Simulation summary

Within PBEsol, C diffusion along the symmetrical [1-10] tilt boundary (Σ = 3, (111) boundary plane) in body-centred cubic Mo (remark: the same calculation in r2SCAN missed its lab check) is found to have an interstitial C migration energy along [1-10] of 2.07 eV and an interstitial C migration energy along [11-2] of 2.11 eV. Within r2SCAN on HSE06 geometries, In on Hf's site next to interstitial Li in monoclinic HfO2 (P21/c) (charge +1, spin 1/2, about C1 symmetry, nucleus: O with 2 Hf at 2.06 to 2.13 Å, 1 Li at 2.13 Å and 1 In at 2.15 Å, 4.95 Å from the atom with the most spin) (remark: the sign means little, as η is near 1) is found to have an eQV_zz/h at the ¹⁷O nucleus of -2.19 MHz. Sn on the Nb site in Nb2N (diniobium nitride) (No. 162) was studied in RPBE on r2SCAN geometries (remark: not checked against measurements), where its heat of solution of tin (references: bulk Sn and bulk Nb) equals 3.08 eV. Al on Si's site next to Al on Si's site in HfSiO4 (I41/amd) (charge 0) was studied in r2SCAN (remark: such values missed their lab check, which had only other elements; the frozen core may make Hf's shifts 10 to 20% too large), where its initial-state chemical shift of the hafnium 4f binding energy for one atom 2.8 Å from the centre of the defect, referenced to the perfect lattice equals -0.55 eV, its initial-state chemical shift of the hafnium 4f binding energy for one atom 3.0 Å from the centre of the defect, referenced to the perfect lattice equals -0.01 eV, its initial-state chemical shift of the hafnium 4f binding energy for one atom 4.0 Å from the centre of the defect, referenced to the perfect lattice equals -0.27 eV and its initial-state chemical shift of the hafnium 4f binding energy for one atom 4.3 Å from the centre of the defect, referenced to the perfect lattice equals 0.02 eV. BP (F-43m) with a substitutional silicon concentration of 2.7×10²¹ cm⁻³ (6.25% of the phosphorus sublattice) (periodic array of neutral dopants, at the undoped r2SCAN lattice, no spin-orbit coupling) was studied in TASK on r2SCAN geometries (remark: not checked against measurements), where its hole–dopant coupling strength (RMS matrix element × cell volume, Δk = 0.98 Å⁻¹, 0.48 eV from the VBM) equals 82 eV Å³. Within r2SCAN+rVV10, tetragonal (P42/nmc) Hf0.5Zr0.5O2 with Sr on 6.25% of the cation sites and compensating vacancies on 3.12% of the O sites (clamped to the polar phase's (001) plane at +2% biaxial strain, in its own lowest orientation, one quasi-random Hf15Zr15Sr2O62 cell) (remark: the tetragonal cell is distorted, and is tetragonal only on average) is found to have a cell volume normalized per cation site of 34.97 Å³ and a (σxx + σyy)/2 with z along the plane normal, tensile positive of 6.9 GPa. Ru(EtCp)2 adsorbed on GaN(0001), with OH on three in four of the top Ga atoms and H2O on the rest (coverage 0.95 per nm², intact) was studied in RPBE-D3//r2SCAN+rVV10 (remark: not checked against measurements; the slab has an unscreened polarization field; the surface is metastable, as it has a lower form), where its energy of adsorption, negative when adsorption is favorable equals -0.76 eV. A C atom (bonded to O and Cr, and to 3 Ru of the surface; one of 3 alike) of intact adsorbed Cr(CO)6 on Ru(0001)-(2×2) with 0.25 ML of O in hcp sites (coverage 0.99 per nm²) was studied in PBEsol ΔSCF on r2SCAN+rVV10 geometries (remark: not checked against measurements; at best metastable, as a reacted form is lower), where its C 1s BE shift (adsorbate-free surface WF added, ref. C bound to O and Cr in Cr(CO)6 gas) equals -2.67 eV. Within PBEsol, B1 MgO in which 2 Mg atoms are replaced by Li and 2 O atoms by F, in 16 formula units (lowest arrangement found, stress-free, space group Fmmm, pseudocubic axes a ≤ b ≤ c) (remark: the same calculation in r2SCAN+rVV10 missed its lab check) is found to have a soft-mode wavenumber along a of 276 1/cm, a frequency of the soft mode polarized along b of 401 1/cm, a frequency of the soft mode polarized along c of 401 1/cm, a soft-mode dielectric strength normalised to the sum over all polar phonons (E ∥ a) of 0.28, a fractional soft-mode contribution to ε_ion along b of 0.21 and a fractional soft-mode contribution to ε_ion along c of 0.21. Within PBEsol, the (331) facet of Co (cobalt) (No. 225) (unreconstructed, vicinal to (111)) (remark: not checked against measurements) is found to have a WF of 4.62 eV. As measured, Co (fcc, Fm-3m) has a work function of 5 eV. substitutional nitrogen (N_O) with additional hydrogen near the a-Al2O3/a-InGaZnO4 heterointerface (2.7 Å into the amorphous Al2O3 from interface 1) was studied in TASK (remark: one site in one model; a metastable level in HSE06; the glass itself may hold the carrier; the same calculation in HSE06 missed its lab check), where its defect level (+1/0) above EV of a-InGaZnO4 equals 0.28 eV. Within r2SCAN on r2SCAN+rVV10 geometries, a C atom (in C5H2F6O2; bonded to O and 2 C, and to Ge of the surface) of reacted hexafluoroacetylacetone (enol) (inserted into a surface Ge-Si bond) on Si0.5Ge0.5(100) surface with OH bound to the Si atom and H to the Ge atom of each dimer, on alternating sides of the row (coverage 0.82 per nm²) (remark: one random arrangement of the alloy; other products may be lower) is found to have a ground-state partial charge on C from Bader analysis of 0.32 e, a q_Bader(C) with the core hole (hole charge included) of -0.52 e and a change in adsorbate Bader electron population from the ground state to the core-hole state (overestimates electron transfer) of 0.47.